Calculated properties

With SevenNet-0 (machine-learned potential), we obtain for a magnesium atom occupying a sodium lattice site in cubic NaInGe (No. 216) (on 1 of 8 sublattice sites) a substitution energy of -0.18 eV.